Calculated properties

the gas-phase dissociative ionization e⁻ + NbF4(NHtBu) → NbF3(NHtBu) + F⁺ + 2 e⁻ was studied in r2SCAN-D4//ωB97X-D3(BJ) (remark: not checked against measurements), where its thermochemical threshold at 0 K equals 22.96 eV.

Within CCSD(T)//ωB97X-D3(BJ), the dissociative attachment process e + WClBr4 → Cl⁻ + WBr4 in the gas phase (remark: not checked against measurements; some of this molecule's thresholds have a large triples correction) is found to have a thermochemical threshold at 0 K of -0.89 eV.

Within ωB97M-V//ωB97X-D3(BJ), the gas-phase dissociative electron attachment e⁻ + LaH(tBu)2 → La(tBu)2⁻ (rearranged) + H (remark: not checked against measurements) is found to have a thermochemical threshold at 0 K of 2.41 eV.

Within CCSD(T)//ωB97X-D3(BJ), the gas-phase dissociative ionization e⁻ + ScCl2(SMe) → ScCl2 + SMe⁺ (rearranged) + 2 e⁻ (remark: not checked against measurements) is found to have a thermochemical threshold at 0 K of 11.90 eV.

Within CCSD(T)//ωB97X-D3(BJ), the gas-phase dissociative ionization e⁻ + AcOnBu → CH3CH2CH2CHOC(O)CH3 + H⁺ + 2 e⁻ (parent molecule: butyl acetate) is found to have a thermochemical threshold at 0 K of 17.77 eV.

the gas-phase dissociative ionization e⁻ + Si(OMe)2(OEt) → Si(OMe)(OEt) + OCH3⁺ (rearranged) + 2 e⁻ was studied in CCSD(T)//ωB97X-D3(BJ) (remark: not checked against measurements), where its thermochemical threshold at 0 K equals 9.99 eV.

Within B2GP-PLYP-D3(BJ)//ωB97X-D3(BJ), the gas-phase dissociative ionization e⁻ + Ge(OH)(iPr-amd) → Ge(iPr-amd)⁺ + OH + 2 e⁻ (iPr-amd: N,N'-diisopropylacetamidinato) (remark: not checked against measurements) is found to have a thermochemical threshold at 0 K of 9.63 eV.

the gas-phase EI fragmentation pathway SnCl3(OSiH3) + e⁻ → SnCl2(OSiH3) + Cl⁺ + 2e⁻ was studied in CCSD(T)//ωB97X-D3(BJ) (remark: not checked against measurements), where its thermochemical threshold at 0 K equals 16.54 eV.

Within ωB97M-V//ωB97X-D3(BJ), the gas-phase dissociative ionization e⁻ + MnCp(CO)(PF3) → Mn(CO)(PF3)⁺ + Cp + 2 e⁻ (remark: not checked against measurements; a ground state's spin is unsure) is found to have a thermochemical threshold at 0 K of 10.04 eV.

the gas-phase dissociative ionization e⁻ + Zr(OMe)4(NHMe2) → Zr(OMe)4 + HNMe2⁺ + 2 e⁻ was studied in PBE0-D3(BJ)//ωB97X-D3(BJ) (remark: not checked against measurements), where its thermochemical threshold at 0 K equals 8.69 eV.

Within r2SCAN-D4//ωB97X-D3(BJ), the gas-phase dissociative ionization e⁻ + SiEt(NMe2)3 → SiEt(NMe2)2 + NMe2⁺ (rearranged) + 2 e⁻ (remark: not checked against measurements) is found to have a thermochemical threshold at 0 K of 9.75 eV.

Within B2GP-PLYP-D3(BJ)//ωB97X-D3(BJ), the gas-phase dissociative ionization e⁻ + Hf(iPr)(NMe2)3 → Hf(NMe2)3 + iPr⁺ + 2 e⁻ (remark: not checked against measurements) is found to have a thermochemical threshold at 0 K of 10.41 eV.

Within PBE0-D3(BJ)//ωB97X-D3(BJ), the gas-phase ion-pair formation e⁻ + SiCl(NMe2)3 → SiCl(NMe2)2⁻ + NMe2⁺ (rearranged) + e⁻ (remark: not checked against measurements) is found to have a thermochemical threshold at 0 K of 8.38 eV.

the gas-phase dissociative ionization e⁻ + RhH(chd) → Rh(chd) + H⁺ + 2 e⁻ (chd: 1,3-cyclohexadiene) was studied in CCSD(T)//ωB97X-D3(BJ) (remark: not checked against measurements; some of this molecule's thresholds have a large triples correction), where its thermochemical threshold at 0 K equals 16.70 eV.

the gas-phase dissociative electron attachment e⁻ + ScH(NEtMe)2 → Sc(NEtMe)2 + H⁻ was studied in ωB97M-V//ωB97X-D3(BJ) (remark: not checked against measurements), where its thermochemical threshold at 0 K equals 2.48 eV.

the gas-phase dissociative ionization e⁻ + NbF4(OiPr) → NbF4 + OiPr⁺ (rearranged) + 2 e⁻ was studied in r2SCAN-D4//ωB97X-D3(BJ) (remark: not checked against measurements), where its thermochemical threshold at 0 K equals 9.75 eV.